Computed values

monoclinic ZrO2 (space group P2_1/c), (Y_Zr + Sr_Zr) complex / DFT-HSE06 (remark: the host may rearrange around Sr_Zr–Y_Zr(0); the host may rearrange around Sr_Zr–Y_Zr(-1)) / (-/0) level relative to the valence band maximum 0.87 eV / (-/0) level's depth below the conduction band minimum 4.34 eV
monoclinic VOF3 (space group P2_1/c), S_F, site multiplicity 4, Wyckoff letter e, coordinates 0.15 0.64 0.05 / DFT-HSE06 / (2+/3+) level relative to the valence band maximum 2.39 eV / (2+/3+) level's depth below the conduction band minimum 3.01 eV
rhombohedral In2O3, Cl_O / DFT-HSE06 / (0/+) level relative to the valence band maximum 2.72 eV / (0/+) level's depth below the conduction band minimum 0.02 eV
AgMg2AlTe4 (space group I-42m), Si on Al's site / DFT-HSE06 / (0/+) level relative to the valence band maximum 1.77 eV / (0/+) level's depth below the conduction band minimum 0.90 eV / (-/0) level relative to the valence band maximum 1.92 eV / (-/0) level's depth below the conduction band minimum 0.76 eV
3R-CuAlO2, Cu_Al / DFT-HSE06 (remark: further charges may be stable) / (-/0) level relative to the valence band maximum 0.54 eV / (-/0) level's depth below the conduction band minimum 2.95 eV / (2-/-) level relative to the valence band maximum 3.22 eV / (2-/-) level's depth below the conduction band minimum 0.26 eV
ZnAlAsS (space group R3m), S vacancy / r2SCAN with HSE06 band edges (remark: further charges may be stable) / (0/2+) level relative to the valence band maximum 0.77 eV / (0/2+) level's depth below the conduction band minimum 1.50 eV / (2-/0) level relative to the valence band maximum 1.83 eV / (2-/0) level's depth below the conduction band minimum 0.44 eV
orthorhombic MgSn2O5 (space group Cmcm), V_Sn / r2SCAN with HSE06 band edges (remark: further charges may be stable) / (0/+) level relative to the valence band maximum 1.40 eV / (0/+) level's depth below the conduction band minimum 2.20 eV / (-/0) level relative to the valence band maximum 2.21 eV / (-/0) level's depth below the conduction band minimum 1.39 eV / (2-/-) level relative to the valence band maximum 2.59 eV / (2-/-) level's depth below the conduction band minimum 1.01 eV
β-SiB3, P_Si, Wyckoff 8i, at 0.23 0.25 0.56 in direct coordinates / r2SCAN with HSE06 band edges (remark: further charges may be stable) / (0/+) level relative to the valence band maximum 1.59 eV / (0/+) level's depth below the conduction band minimum 0.59 eV
GaAs, (S_As + Ga_As) complex / DFT-HSE06 / (0/+) level relative to the valence band maximum 0.22 eV / (0/+) level's depth below the conduction band minimum 1.13 eV / (-/0) level relative to the valence band maximum 0.49 eV / (-/0) level's depth below the conduction band minimum 0.86 eV
orthorhombic BaNb2O6 (space group Pbam), Cl_O, Wyckoff site 4h, x = 0.2, y = 0.54, z = 0.5 / DD-RSH-CAM (remark: further charges may be stable) / (0/+) level relative to the valence band maximum 4.25 eV / (0/+) level's depth below the conduction band minimum 0.88 eV
hexagonal CaZnOS (space group P6_3mc), V_Zn / r2SCAN with HSE06 band edges / (3+/4+) level relative to the valence band maximum 0.07 eV / (3+/4+) level's depth below the conduction band minimum 3.97 eV / (2+/3+) level relative to the valence band maximum 0.30 eV / (2+/3+) level's depth below the conduction band minimum 3.74 eV / (0/2+) level relative to the valence band maximum 0.78 eV / (0/2+) level's depth below the conduction band minimum 3.27 eV
orthorhombic CdBe2Se3 (space group Fdd2), Fe_Cd / DFT-HSE06 / (0/+) level relative to the valence band maximum 0.20 eV / (0/+) level's depth below the conduction band minimum 3.14 eV / (-/0) level relative to the valence band maximum 2.76 eV / (-/0) level's depth below the conduction band minimum 0.58 eV
P-phase Cu2MoS4, vanadium-for-Cu substitution / DFT-HSE06 / (0/+) level relative to the valence band maximum 0.23 eV / (0/+) level's depth below the conduction band minimum 1.60 eV
monoclinic LaVO4 (space group P2_1/c), Cr_V / r2SCAN with HSE06 band edges (remark: Its formation energy is below zero at every Fermi level, so either the crystal takes up this defect in bulk, or a competing phase that would limit it isn't listed) / (0/+) level relative to the valence band maximum 2.85 eV / (0/+) level's depth below the conduction band minimum 2.30 eV / (-/0) level relative to the valence band maximum 3.44 eV / (-/0) level's depth below the conduction band minimum 1.72 eV
monoclinic InGaZnO4 (space group P2/m), W_In, ordered alloy / DFT-HSE06 / (+/2+) level relative to the valence band maximum 2.59 eV / (+/2+) level's depth below the conduction band minimum 0.39 eV
trigonal Hf2N2S (space group P-3m1), Fe_Hf / r2SCAN with HSE06 band edges (remark: further charges may be stable) / (-/0) level relative to the valence band maximum 0.29 eV / (-/0) level's depth below the conduction band minimum 1.48 eV / (2-/-) level relative to the valence band maximum 1.61 eV / (2-/-) level's depth below the conduction band minimum 0.16 eV